DFT results

crystal; symmetry; case; method; K0 [GPa]
cubic Li3Pb; No. 225; -; DFT-PBE; 25
trigonal Co2NBr; No. 156; -; PET-OMat-S (machine-learned potential); 49
rhombohedral KSbS2; No. 166; lattice parameters set to KYS2 values; PET-MAD-S 1.6+D3(BJ) (machine-learned potential); 44
rhombohedral SnZrSe3; No. 160; -; SevenNet-l3i5 (machine-learned potential); 47
tetragonal Ca4BiSbO; No. 107; -; MACE-MPA-0 (machine-learned potential); 44
trigonal MnCd4S5; No. 156; -; SevenNet-l3i5 (machine-learned potential); 55
rhombohedral Y2Te2S; No. 166; -; PBE+D3(BJ); 32
L12 ScPt3; No. 221; -; r2SCAN+rVV10; 227
rhombohedral PbHgSe2; No. 160; -; PBE+D3(BJ); 24
cubic NaAsF6; No. 225; lattice parameters set to NaSbF6 values; DFT-PBE; 10
monoclinic ordered In0.5Sc0.25Al0.25N; No. 6; -; PET-OMat-S (machine-learned potential); 138
orthorhombic CuAlNBr; No. 24; -; PET-MAD-S 1.6 (machine-learned potential); 88
B2 ScAg; Pm-3m; -; DFT-PBE; 81
hexagonal FeCo2Pd; No. 187; -; EAM (force field); 160
B4P2AsSb; R3m; -; PET-OMat-S (machine-learned potential); 129
tetragonal Pb2SnTiO6; No. 99; -; SevenNet-0 (machine-learned potential); 61